When LuScIn in P4/nmm (on the lattice of LaScIn) is calculated with AM05, the density of states within about 0.2 eV of the Fermi level is 1.501 states/eV per atom.

When CsRb3K2As2 in P3m1 (-1% uniaxial deformation along [0001]) is calculated with PBEsol, the lowest optical phonon at the zone centre (negative if imaginary) is 37.73 cm⁻¹.

We ran HSE06 on Rh2ZnIn in P4/mmm (biaxially strained by +1% in the (110) plane) and found that its density of states within about 0.2 eV of the Fermi level is 0.269 states/eV per atom, its mean Fermi velocity is 7.531 10⁵ m/s, its energy relative to the unstrained cell is 2.935 meV/atom and its mean in-plane stress, positive in tension is 3.110 GPa.

When HfSnPtS6 in P3m1 is calculated with rVV10 (remark: without LO-TO splitting), the top optical phonon is 339 cm-1.

When Cd2ZnSeTe2 in I-4m2 (sheared by +2.4% between the [001] and [100] axes) is calculated with LDA, the energy relative to the unstrained cell is 1.330 meV/atom and the shear stress is 0.614 GPa.

We ran PBEsol on Al3GaN2As2 in Amm2 and found that its lowest optical phonon at the zone centre (negative if imaginary) is 69.55 cm⁻¹.

When InAl5As3Sb3 in P3m1 is calculated with PBEsol, the transverse speed of sound in a polycrystal is 2.682 km/s and the elastic Debye temperature is 297.0 K.

We ran PET-OMAD-S (machine-learned potential) on SnPb4Se2Te3 in R3m and found that its volume is 30.9 Å³/atom.

When Mg5ZnTe2SSe3 in P1 is calculated with AM05, the energy of formation is -0.99 eV/atom.

When Hf2RhAu3 in P4mm is calculated with PBEsol+DMFT, the largest lasting moment of a d shell in the paramagnet is 0.093 μB, the largest instantaneous moment of a d shell is 1.189 μB and the mass enhancement of the quasiparticles is 1.049.

We ran r2SCAN on Sc4AgAl3 in I4/mmm and found that its theoretical band gap is 0.00 eV.

We ran r2SCAN on Cs2Na2ZrS3Se in P1 and found that its energy of formation is -1.57 eV/atom.

When LaRuRhP2 in I-4m2 is calculated with HSE06, the bulk modulus is 134 GPa.

When RaSrBr4 in R-3m is calculated with DSH, the theoretical band gap is 6.83 eV.

We ran WC on MgCd5S4Te2 in Cm (remark: doubtful) and found that its hole mass (harmonic mean over directions) is 0.317 m_e.

We ran MS1 on RbMg4P2As in P4/mmm and found that its volume is 25.5 Å³/atom.

We ran HSE06 on Ru2CuAl in Pmmm (remark: without LO-TO splitting) and found that its top optical phonon is 333 cm-1.

When Al2Se5 in C2/m (-2% uniaxial deformation along [010]) is calculated with SevenNet-0+D3(BJ) (machine-learned potential), the volume is 24.6 Å³/atom.

When Y3ScS4 in Pm-3m is calculated with PET-OMAD-S (machine-learned potential), the volume is 19.6 Å³/atom.

We ran SevenNet-l3i5 (machine-learned potential) on Al2TaAsO8 in Cmmm and found that its bulk modulus is 198 GPa.

When PtRhB2 in I-4m2 is calculated with rev-vdW-DF2, the density of states within about 0.2 eV of the Fermi level is 0.497 states/eV per atom and the mean Fermi velocity is 4.628 10⁵ m/s.

We ran r²SCAN+rVV10 on MoZrSnSe6 in R3 and found that its energy of formation is -0.74 eV/atom.

When BaZn2AlSn in I4mm is calculated with optPBE-vdW, the density of states within about 0.2 eV of the Fermi level is 0.369 states/eV per atom.

We ran r2SCAN on BaAl2Ge2O8 in P-3 and found that its lowest optical phonon at the zone centre (negative if imaginary) is 78.63 cm⁻¹.